3C-silicon carbide, carbon–silicon divacancy (V_C–V_Si), 3C polytype, charge +1, spin 3/2, about C3v symmetry, nucleus: C with 3 Si at 1.84 to 1.85 Å, with the most spin, mean of 3 alike by r2SCAN on HSE06 geometries (remark: a state with opposed spins is lower; not HSE06's ground state; in a test radical the isotropic part was over 25% off the all-electron value) -> isotropic ¹³C hyperfine coupling constant 53.3 MHz, ¹³C anisotropic hyperfine parameter b (A∥ = a + 2b) 21.7 MHz